- amorphous In-Ga-Zn-O (In:Ga:Zn = 1:3:6), In atom (neighbours O at 2.17, 2.17, 2.18, 2.19, 2.25 and 2.25 Å; nearest metal Zn at 2.98 Å; 4.71 Å from the defect) at an O vacancy (charge +1; the missing O was bonded to 4 Zn; nearest metals Zn at 1.9 Å, Zn at 2.0 Å, Zn at 2.3 Å, Zn at 2.5 Å and Zn at 2.6 Å): HSE06 on r2SCAN geometries (remark: a learned potential made the glass; it may ionize in a larger cell; this form is never the stable one in HSE06) integrated s spin density within the atom's PAW sphere 0.004 electrons, p-electron spin moment of the atom within its PAW sphere 0.000 electrons, local d spin magnetization in the PAW sphere 0.000 electrons
- amorphous In-Ga-Zn-O (In:Ga:Zn = 4:2:3), O atom (bonded to 1 Ga and 2 Zn; 3.69 Å from the defect) at interstitial H (charge -1; as a hydroxyl; nearest metals Zn at 2.4 Å, Zn at 2.4 Å, Ga at 2.5 Å, Zn at 2.6 Å and Ga at 2.8 Å): HSE06 on r2SCAN geometries (remark: such values missed their lab check; a learned potential made the glass; it may ionize in a larger cell; metals trap two of the electrons, and in HSE06 such forms are almost never as stable as charge +1) ¹⁷O quadrupolar coupling constant C_Q 4.10 MHz
- rocksalt MgO, Os incorporated on the Mg sublattice, lowest-energy configuration for each charge state: r2SCAN (remark: the supercell may bias an open shell's anisotropy; not checked against measurements) lowest principal value of the elastic dipole tensor for q = +1, E$_F$ = E$_{VBM}$ (positive = expansive) 2.3 eV, second-largest principal value of the elastic dipole tensor P$_{ij}$ at q = +1 with the Fermi level at the valence band edge (positive sign for expansion) 2.3 eV, largest principal value of the elastic dipole tensor in charge state +1 with the Fermi level at the VBM (positive for lattice expansion) 3.9 eV
- gas-phase dissociative electron attachment e⁻ + InMe2(iPr) → InMe(iPr)⁻ + CH3: CCSD(T)//ωB97X-D3(BJ) (remark: not checked against measurements) thermochemical threshold at 0 K 1.31 eV
- amorphous SiOCN with 11% H (modelled as Si40O40N18C10H14), reaction Si-N + HF → Si-F + H-N of one molecule with one Si-N bond, at one 1.72 Å bond picked as typical, with the attacked Si bonded to 2 O and 2 N, and the leaving N to 3 Si at angles of 122° and 127° to the bond: r2SCAN+rVV10 (remark: not checked against measurements; the glass is a bond-switching model) relative energy ΔE of the reactant complex (free gas + empty glass = 0) -0.48 eV
- transition state in the aqueous cleavage of the Si-Si bond of SiH(GeH3)2-SiH3 (a cluster model of SiGe) by HF, 3 further explicit waters, etchant at 1 mol/L, direct path with no adduct; at this point: Si-F forms, Si-Si breaks and 3 H transfers: B3LYP-D4/C-PCM length of the Si–Si bond to the leaving group 3.515 angstrom, absolute value of the imaginary frequency 178 cm^-1, r(Si–F, forming) 1.665 angstrom, ∠(forming bond, bond to LG) 179 degrees
- gaseous MoF3(NH2), name: amidotrifluoromolybdenum: ωB97M-V//ωB97X-D3(BJ) (remark: the singlet is spin-contaminated, so the true gap may differ much) ΔE$_{elec}$(singlet − triplet) 0.17 eV
- the product complex of the gas-phase oxygen transfer CrO2Cl2 + CO → CrOCl2 + CO2, singlet: PBE0-D3(BJ)//ωB97X-D3(BJ) (remark: not checked against measurements; spin-contaminated) enthalpy minus the summed enthalpies of the isolated reactants, all at 298 K -205.6 kJ mol⁻¹
- reaction Ru(acac)2(CO)2* → Ru(CH3C(O)CHC(CH2)O)(acac)(CO)2* + H* on Ru(0001) precovered with 13.2 Al per nm², 1.59 nm² cell, acac: acetylacetonate: rev-vdW-DF2 (remark: this method missed its lab check on clean surfaces' barriers; the surface itself rearranges; the search may have missed a lower arrangement of the layer; it binds differently on the clean surface) transition-state destabilization relative to the clean surface, both energies referenced to the gas (positive = less stable) 0.86 eV
- a-InZnO (In:Zn = 1:3), O atom (bonded to 1 In and 3 Zn; 3.54 Å from the defect) at an O vacancy (charge +2; the missing O was bonded to 3 In and 1 Zn; nearest metals In at 2.0 Å, In at 2.2 Å, In at 2.6 Å, Zn at 2.8 Å and Zn at 2.9 Å): HSE06 on r2SCAN geometries (remark: such values missed their lab check; a learned potential made the glass; includes a lasting rearrangement of the glass) ¹⁷O quadrupolar coupling constant C_Q 2.54 MHz
- bare W(110) surface versus an amorphous Si$_3$N$_4$ surface with 4.3 NH$_2$ per nm² and 4.3 NH per nm², initial uptake of MoCl5 after the inhibitor trimethoxy(phenyl)silane (100 Pa; a layer with a one-molecule gap in each cell wherever it stays), precursor pressure at the surface 10 Pa: transition-state theory on rev-vdW-DF2//r2SCAN+rVV10 (no better than guessing on published processes) (remark: this method missed its lab check on sticking probabilities; first steps on ideal surfaces, not a film's selectivity; one patch of a glass that a learned potential made; the limits are for a further step that takes 1 s or no time; the slab has a lower form; this approach missed its lab check on selectivity; uptake on Si3N4 may be too high; uptake on W(110) may be too high) lower bound on log10(r$_{uptake}$ on W(110) / r$_{uptake}$ on Si$_3$N$_4$) at 550 °C 0.4, upper limit of log10(R_W(110)/R_Si$_3$N$_4$) for uptake at 550 °C 1.4
- reaction TiCl* → Ti* + Cl* on Si/Ti-terminated C54-TiSi2(131) (axes a < b < c): harmonic transition-state theory on RPBE//rev-vdW-DF2 log10 k$_{fwd}$ (s⁻¹) at 200 °C 3.2, log10 k$_{fwd}$ (s⁻¹) at 300 °C 4.8, log10 k$_{fwd}$ (s⁻¹) at 400 °C 5.9, log10 of the site-normalized backward rate constant in s⁻¹ at unit coverages, 300 °C 10.0
- gas-phase dissociative electron attachment e⁻ + Ru(acac) → Ru⁻ + acac, acac: acetylacetonato: r2SCAN-D4//ωB97X-D3(BJ) (remark: not checked against measurements; a ground state's spin is unsure; an atom's spin-orbit lowering may be too small) thermochemical threshold at 0 K 2.57 eV
- gaseous InHMe2⁺, doublet, cation of: hydridodimethylindium: ωB97X-D3(BJ) stockholder (Hirshfeld) charge on In 0.82 e, Hirshfeld charge on the terminal H atom bonded to the central In -0.05 e, least positive Hirshfeld (stockholder) charge on one coordinated methyl group 0.00 e, most positive sum of stockholder (Hirshfeld) atomic charges over one methyl ligand 0.22 e, In Hirshfeld spin population 0.15, spin population (Hirshfeld) of the terminal hydrogen attached to the central indium 0.02
- α-GeSe, Ga incorporated on the Ge sublattice: HSE06 (remark: a charge may not be stable; not checked against measurements) spectral width of the emission at T = 300 K (e⁻ capture, initial q = 0) 0.34 eV
- Ni (space group Fm$\bar{3}$m, cubic), O interstitial defect, most stable configuration on the diffusion path: PBEsol site-projected magnetic moment at the solute, μ$_{solute}$ 0.1 μB, change in total magnetic moment due to the defect -0.8 μB
- amorphous InGaZnO$_4$ with a low mass density of 4.75 g cm⁻³, Zn atom (neighbours O at 1.86, 1.87 and 1.94 Å; nearest metal Zn at 3.07 Å; 2.03 Å from the defect) at an O vacancy (charge +2; the missing O was bonded to 1 In and 3 Zn; nearest metals In at 2.0 Å, Zn at 2.0 Å, Zn at 2.3 Å, Zn at 3.1 Å and Zn at 3.2 Å): r2SCAN (remark: such values missed their lab check; a learned potential made the glass) C_Q (e²qQ/h) of ⁶⁷Zn 57.1 MHz, quadrupolar asymmetry parameter η$_Q$ 0.31
- a-HfO$_2$ (6.7 OH/nm²), HfI4 adsorbed on a full inhibitor layer of aniline (bound by aniline + OH* → C6H6N* + H2O; 4.2 per nm²), less one molecule per cell,, 1.19 nm² of surface per supercell: transition-state theory on rev-vdW-DF2//r2SCAN+rVV10 (remark: not checked against measurements; one patch of a glass that a learned potential made; with estimated vibrations) log10(k$_{des}$/s⁻¹) for molecular desorption at 150 °C 12.6
- AlTi$_2$C (space group P6$_3$/mmc, hexagonal): PBEsol on rescaled r2SCAN geometries formation enthalpy -0.76 eV/atom
- wurtzite-type GaN with magnesium substituted on 8.33% and titanium on 8.33% of the cation sites, film orientation (0001), 0% biaxial strain, Ga$_{40}$Mg$_4$Ti$_4$N$_{48}$ simulation cell, one quasi-random structure: r2SCAN+rVV10 effective coordination of N atoms 3.9, mean N bond length 1.950 angstrom
- In–Ba pair (neutral atoms, isolated), most stable electronic state found, E = 0 for the dissociated atoms: scalar-relativistic CCSD(T) (remark: not checked against measurements) E$_{int}$ at R = 2.8 Å 0.099 eV
- 3C-GaP, Ga vacancy defect, charge -2, spin 1/2, about C3v symmetry, nucleus: Ga with 4 P at 2.36 to 2.37 Å, 5.93 Å from the atom with the most spin, mean of 3 alike: HSE06 (remark: the isotropic part lacks core polarization) A$_{iso}$(⁶⁹Ga) 8.01 MHz, b(⁶⁹Ga) (axial hf term, A∥ = a + 2b) 2.39 MHz
- RuAl(110) (clean surface), O atom (in CHO2; bonded to H and C) of reacted HCOOH (split into CHO2 (on Al and Ru) and H (on Ru)), 1.00 nm⁻² coverage: r2SCAN+rVV10 (remark: other products may be lower) bond distance R(O–H) 0.97 angstrom, bond distance R(O–C) 1.34 angstrom, height z (z = 0 at the top heavy atom of the adsorbate-free surface) 2.8 angstrom
- vapor-phase abstraction reaction of Nb(CH$_3$)$_3$Cl$_2$ with hydrogen atoms producing Nb(CH$_3$)$_3$Cl and HCl: CCSD(T)//ωB97X-D3(BJ) (remark: the same calculation in ωB97M-V missed its lab check on transition metals' reaction enthalpies) ΔH$_{rxn}$ at 298 K -50.9 kJ mol⁻¹
- α-quartz SiO2(0001) with 9.7 geminal silanols per nm², then modified (added HF: 0.7 per nm²), recoil ejection of F from the surface, one trajectory with 10.22 eV imparted along the outward normal to F lying 2.44 Å below the uppermost atom and held to the surface by 1 F-Si bond, 1.44 nm² surface cell at 0 K: r2SCAN molecular dynamics height gained by the fluorine atom after 57.2 fs 3.52 angstrom, height gained by the fluorine atom after 70.7 fs 4.04 angstrom
- the gas-phase ligand exchange RhF6 + Si2H6 → RhHF5 + SiH3SiH2F: ωB97X-D3(BJ) Si–F internuclear separation for the new bond in the second-listed product 1.61 angstrom, Mayer bond order of the second product's new silicon–fluorine bond 1.06, q(Si) (Hirshfeld, reaction site, second product) 0.33 e
- BH on F/Mo(110) at an F precoverage of 10.7 atoms/nm², slab area 1.12 × 10⁻¹⁴ cm² per cell: rev-vdW-DF2 (remark: this method missed its lab check on clean surfaces; the layer rearranges into a higher form than its reference, and a lower one may exist; the layer has a lower arrangement that the search missed) formation energy relative to BH$_3$(g) and H$_2$(g) -1.44 eV, change in adsorption energy relative to the clean surface (positive = weaker binding) 0.21 eV
- N occupying the oxygen site in amorphous 3:1:2 In-Ga-Zn oxide, at an O site with original In–O bond lengths of 2.10, 2.18, 2.21 and 2.27 Å: r2SCAN (remark: a learned potential made the glass; not checked against measurements, and a related check on crystals missed; the RPA puts such levels lower in energy; one site in one model; includes a lasting rearrangement of the glass) (+/-) CTL below the CBM 0.44 eV
- the gas-phase reaction Si(NSi2H6)(OMe)3 → Si(OMe)3 + NSi2H6, NSi2H6: disilylamido: ωB97M-V//PBE0-D3(BJ) (remark: not checked against measurements) bond dissociation energy at 298 K (as an enthalpy) 523.4 kJ mol⁻¹, reaction free energy at 298 K and 1 bar 462 kJ mol⁻¹, reaction free energy at 500 K and 1 bar 421 kJ mol⁻¹, reaction free energy at 700 K and 1 bar 380 kJ mol⁻¹
- amorphous In-Ga-Zn-O (In:Ga:Zn = 1:4:1), O atom (bonded to 2 In and 2 Ga; to 1 In and 2 Ga without the defect; 2.21 Å from the defect) at an O vacancy (charge 0; the missing O was bonded to 1 In and 2 Ga; nearest metals Ga at 1.3 Å, Ga at 1.6 Å, In at 2.2 Å, In at 3.4 Å and Ga at 3.4 Å): LAK on r2SCAN geometries (remark: such values missed their lab check; a learned potential made the glass) ¹⁷O quadrupolar coupling constant C_Q -3.47 MHz
- C15 Zn$_2$Zr: rev-vdW-DF2 maximum phonon frequency without non-analytical term correction (NAC) 266 cm^-1, zero-point energy 0.026 eV/atom, S$_{vib}$ at 298 K per mole of formula units 108.7 J/(mol K)
- gas-phase reaction CH3CH2OH → CH2OH + CH3: a collision-limit estimate on r2SCAN-D4//PBE0-D3(BJ) with Lindemann falloff (remark: not checked against measurements) common logarithm of an upper bound to k in s⁻¹ at 300 °C, N$_2$ bath gas at 100 Pa -12.1